First-principles data

Crystal, Space group, System, Functional, Remark, Result
Cs16NaLi7Ta8O32, P1, (101) surface, r2SCAN meta-GGA, perhaps lowered by a distortion, surface energy 0.24 J m-2
orthorhombic GeSb₂O₅, Cmc2₁, -, "r²SCAN, without spin-orbit coupling, over all directions", -, average electron effective mass 0.83 mₑ
tetragonal cadmium beryllium sulfide CdBeS₂, I4̄2d, -, HSE06 hybrid DFT, -, calculated minimum direct band gap 3.56 eV
tetragonal lanthanum palladium oxide La₂Pd₂O₅, P4₂/m, -, "Meep, on r²SCAN with the gap of HSE06", -, wire-grid polarizer extinction ratio at 193 nm 33.9 dB; wire grid polarizer transmission (193 nm) 29 %